Simulation summary

compound & space group & system & functional & remark & gallium-69 hyperfine parameter along the principal axis of weakest coupling [MHz] & intermediate-magnitude principal value of the ⁶⁹Ga hyperfine tensor [MHz] & largest-magnitude principal value of the ⁶⁹Ga hyperfine tensor [MHz] \\
\hline
wurtzite GaN & P63mc & Be on Ga's site next to Be on Ga's site, charge -1, spin 1/2, about Cs symmetry, nucleus: Ga with 4 N at 1.93 to 1.96 Å, 1.94 Å from the atom with the most spin, mean of 2 alike & hybrid DFT (HSE06) & the isotropic part lacks core polarization & -105 & -109 & -110 \\